## amorphous HfO2 with 6.7 OH per nm², N atom (bonded to H and 2 C, and to Hf of the surface) of intact adsorbed HNEtMe, coverage 0.84 per nm²
PBEsol ΔSCF on r²SCAN+rVV10 geometries results
remark: its lab check passed, but had no case like this; one small patch, and a learned potential made the glass
core-level N 1s binding energy (from the vacuum level of the adsorbate-free surface, calibrated to one measured line): 404.52 eV